Simulation summary

rev-vdW-DF2 predicts that the reaction 8 AlH3(N(CH3)3)(g) + 1/2 [RuCl4]2(g) → RuAl6(s) + 2 AlHCl2(g) + 8 N(CH3)3(g) + 11 H2(g) (remark: this method missed its lab check, putting depositions too far uphill) has an electronic reaction energy of -6.77 eV, a reaction free energy with each gas at 1 bar (200 °C) of -14.64 eV, a reaction free energy with each gas at 1 bar (300 °C) of -16.15 eV and a reaction free energy with each gas at 1 bar (400 °C) of -17.68 eV.

HSE06+D3(BJ)//r²SCAN+rVV10 gives hydroxylated α-Al2O3(0001), with 15.3 bridging OH per nm² (remark: a thin slab's edges, which may be those of its other face) a valence band maximum relative to the vacuum level of -6.32 eV and a conduction band minimum relative to the vacuum level of -0.63 eV.

LAK + Landauer transport predicts that B at the Σ13 (320)[001] symmetric tilt grain boundary in fcc Cu (interstitial, 4.34 solute atoms per nm²) (remark: the same calculation in r2SCAN missed its lab check on pure metals' clean boundaries; may not be converged) has a specific resistance added to the clean boundary's of 0.217 fΩ m², a specific resistance of 0.337 fΩ m², a mean electron reflection probability of 28.1 % and a Landauer conductance per area of 0.8349 ×10¹⁵ S/m².

BEEF-vdW on rev-vdW-DF2 geometries gives an ordered monolayer of the carboxylic acid C13H26O2 (R-COOH → RCOO* + H*, R = dodecyl, H* on a surface anion) on bare rutile TiO2(110) (3.49 molecules per nm², 2 per cell) (remark: not checked against measurements; sensitive to the slab's thickness) a reaction energy per molecule (from the uncoated surface and the gas, negative if favourable) of -2.02 eV.

PW6B95-D3(BJ)//ωB97X-D3(BJ) gives the reactant complex of the gas-phase protolysis Nb((CH3)3CN)(N(CH3)2)3 + N2H4 → Nb((CH3)3CN)(N(CH3)2)2(NH2NH) + HN(CH3)2 (singlet) (remark: not checked against measurements) an enthalpy at 298 K relative to the separated reactants of -34.0 kJ/mol.

r2SCAN predicts that a Ga atom (bonded to 4 O; 2.47 Å from the defect) at an O vacancy holding one H (charge +1; as H on metal; the missing O was bonded to 1 In and 2 Ga; nearest metals Ga at 1.8 Å, In at 2.2 Å, Ga at 2.5 Å, Ga at 3.4 Å and Ga at 3.8 Å) in a-InGaZnO (In:Ga:Zn = 2:3:1) (remark: such values missed their lab check; a learned potential made the glass) has a quadrupole coupling C_Q of ⁷¹Ga of 29.0 MHz and a field-gradient asymmetry η of 0.37.

HSE06 on r²SCAN geometries gives an O atom (bonded to 2 Ga and 1 Zn; 2.91 Å from the defect) at interstitial H (charge -1; as H on metal; nearest metals Zn at 1.6 Å, Zn at 1.7 Å, Zn at 2.8 Å, Zn at 3.1 Å and Zn at 3.2 Å) in Ga-Zn-O in the amorphous phase (Ga:Zn at. ratio 1:5) (remark: such values missed their lab check; a learned potential made the glass; usually not the lowest form at this charge; includes a lasting rearrangement of the glass) a quadrupole coupling C_Q of ¹⁷O of 5.13 MHz.

harmonic transition-state theory on rev-vdW-DF2 predicts that the reaction CH3CH(CH3)NCHCH3* → CH3CH(CH3)NCCH3* + H* on Al-terminated NiAl(100) (remark: this method missed its lab check on barriers) has a log10 of the forward rate constant in s⁻¹ (200 °C) of 9.4, a log10 of the forward rate constant in s⁻¹ (300 °C) of 10.1, a log10 of the forward rate constant in s⁻¹ (400 °C) of 10.6, a log10 of the backward rate constant in s⁻¹ (300 °C, per site at unit coverages) of 7.5 and a log10 of the reaction probability per collision from the gas (300 °C) of 0.0.

HSE06 predicts that a Ga vacancy with added 2 H near the interface of Al2O3 on As-terminated In0.5Ga0.5As(001) (5.4 Å into the In0.5Ga0.5As from interface 1, the upper As-terminated (001) face of In0.5Ga0.5As against Al2O3) (remark: one site in one model; this method missed its lab check) has an isotropic As-75 hyperfine coupling of the atom with the most spin (charge state 0) of 314.3 MHz.

HSE06 on r²SCAN geometries predicts that a Ga atom (bonded to 4 O; 2.03 Å from the defect) at an O vacancy (charge +2; the missing O was bonded to 3 Ga; nearest metals Ga at 2.0 Å, Ga at 2.2 Å, Ga at 2.2 Å, Ga at 3.1 Å and Ga at 3.6 Å) in Ga-Zn-O in the amorphous phase (Ga:Zn at. ratio 5:1) (remark: such values missed their lab check; a learned potential made the glass) has a quadrupole coupling C_Q of ⁷¹Ga of 22.9 MHz.

B3LYP-D4/C-PCM gives the second transition state in the aqueous cleavage of the Si-N bond of Si(NH2)2(OH)-NHSiH3 (a silicon nitride cluster model) by F⁻ (2 further explicit waters, etchant at 1 mol/L, associative path; at this point: H transfer) a Si-N distance (bond to the leaving group) of 1.945 Å and a magnitude of the imaginary frequency of 852 cm-1.

r²SCAN with half a core hole gives an O atom (neighbours Zn at 1.96 Å (which has 4 O), In at 1.99 Å (4 O), In at 2.07 Å (5 O)) in a-InGaZnO (In:Ga:Zn = 3:2:1) (defect-free, quenched sample 2, 1 eV broadening, energy scale calibrated to ZnO's measured peak) (remark: such values missed their lab check; a learned potential made the glass) an onset of the O K-edge absorption (where the cross-section reaches 0.25 Mb) of 531.13 eV, a centroid of the O K-edge absorption (over 528 to 548 eV) of 538.42 eV, a peak energy of the O K-edge absorption (1st of 3 peaks) of 532.6 eV, a peak energy of the O K-edge absorption (2nd of 3 peaks) of 536.7 eV and a peak energy of the O K-edge absorption (3rd of 3 peaks) of 542.2 eV.

r²SCAN on r²SCAN+rVV10 geometries gives the reaction Si-H + HBr → Si-Br + H2 of one molecule with one Si-H bond in amorphous Si46N32C26H28 (SiCN:H, [H] = 21 at.%) (at one 1.5 Å bond picked as typical, with the attacked Si bonded to H at 1.50, C at 1.78, C at 1.82 and C at 1.97 Å, and the leaving H to 1 Si) (remark: barely checked against measurements; the glass is a bond-switching model; other bonds change too; this glass's gap and easiest reactions may be those of defects; probably about 0.2 eV too low, to judge by coupled cluster on molecules) a transition-state energy (relative to the free gas and the empty glass) of 1.05 eV and an activation barrier (from the molecule's lowest state beside the bond) of 1.21 eV.

HSE06 (partly with r²SCAN force constants) + T-matrix and Boltzmann transport predicts that Pb substituting for Ga in gallium mononitride (charge -1, no free-carrier scattering, 1e20 defects/cm³, averaged over directions) (remark: the same calculation in r2SCAN missed its lab check on dopants that give free carriers) has a lattice thermal conductivity at 300 K (with only the defect's mass change) of 107 W/(m K).

HSE06 gives a pair made of a substitutional S atom and a substitutional In atom in germanium (in its lowest form at each charge) a lowest principal value of the elastic dipole (positive if it expands the crystal) (charge +1, Fermi level at the valence band top) of 4.2 eV, a middle principal value of the elastic dipole (positive if it expands the crystal) (charge +1, Fermi level at the valence band top) of 5.4 eV and a highest principal value of the elastic dipole (positive if it expands the crystal) (charge +1, Fermi level at the valence band top) of 5.4 eV.

LAK on r²SCAN geometries predicts that an In atom (bonded to 6 O; to 5 O without the defect; 3.66 Å from the defect) at an O vacancy (charge +2; the missing O was bonded to 3 In and 1 Ga; nearest metals In at 2.3 Å, Ga at 2.4 Å, In at 2.5 Å, In at 3.2 Å and Ga at 3.5 Å) in In-Ga-O in the amorphous phase (In:Ga at. ratio 2:1) (remark: such values missed their lab check, which had only other elements; a learned potential made the glass) has a quadrupole coupling C_Q of ¹¹⁵In of 171 MHz.